formula  symmetry  functional  V/N [Å^3/atom]
GaNaRb₂As₂  Ibam  r2SCAN+rVV10  28.6
Zn₃Pt₄CaSr₂  P4̄m2  r²SCAN  20.9
Ir₂VMg  P4/mmm  r²SCAN  14.4
GaIn₂Pd₄Sr  R3̄m  r²SCAN  20.0
SrTeSe2  Pm  r2SCAN+rVV10  30.4
AlRuCoY₂  Imm2  r²SCAN  19.5
Ir₄MgSc₃  R3̄m  r²SCAN  16.1
Ba₂CoAs₂O₈  P1̄  r2SCAN+U  16.5
CdH₂Cl₂  C2/m  r2SCAN+rVV10  20.5
Li3OsBr8  C222  r2SCAN+rVV10  25.6
Y₂SmPmN₄  P2/m  r²SCAN  15.5
Sn₂SmLi  Cmcm  r²SCAN  23.8